Calculated properties

- CdP2 (P2_1/c, #14): r2SCAN average Cd-site bond length (4 nearest neighbors) 2.587 angstrom
- LuAlNb2O8 (Cm, #8): r2SCAN a 12.74 angstrom, cell length b 3.865 angstrom, lattice constant c 6.798 angstrom, calculated density 5.341 g/cc, mean NN distance 1.912 angstrom, conventional-cell β 106.7 °